Formula & Case & Functional & Remark & Result \\
\hline
the gas-phase reaction GeH4 + NH3 → GeH3(NH2) + H2 & - & r2SCAN-D4//PBE0-D3(BJ) & not checked against measurements & heat of reaction at 298 K (ΔH, negative if exothermic) 18.4 kJ/mol \\
the first transition state in the aqueous oxidation of the Ge-Si bond of Ge(GeH3)(SiH3)(OH)-SiH3 (a cluster model of SiGe) by H2O2 & 3 further explicit waters, etchant at 1 mol/L, multistep oxidation; at this point: Si-O forms and 2 H transfers & B3LYP-D4/C-PCM & - & Ge–Si(leaving group) distance 2.409 Å; magnitude of the imaginary vibrational frequency 668 cm^-1 \\
AlN(10$\bar{1}$0) with each surface Al terminated by one F and each surface N by one H & etch step *AlF + *N + HF(g) + H2O(g) → *AlF-F + *N-H + H2O(g) (HF splitting its H-F bond over AlF and N, with H2O as the proton's relay), 0.93 nm² surface cell & RPBE//r2SCAN+rVV10 & not checked against measurements & co-adsorption energy of the two reactant molecules (negative if bound) -0.52 eV; ΣE(isolated products) − ΣE(isolated reactants) 2.15 eV; overall reaction energy at the best site identified (reactants and products both separated) 0.70 eV; adsorbed product complex energy with respect to the isolated reactants 2.02 eV \\
second intermediate in the aqueous cleavage of the Si-N bond of Si(OH)3-NH2 (a cluster model of silicon nitride) by acid hydrolysis with H3O⁺ & 6 further explicit waters, etchant at 1 mol/L, associative path; at this point: adduct & ωB97M-V/SMD//B3LYP-D4 & - & Wiberg bond index (WBI) for the Si-N bond to the departing group 0.41; intrinsic atomic orbital partial charge on the central silicon atom 1.86 e; partial charge on the leaving nitrogen from intrinsic atomic orbital analysis -0.76 e \\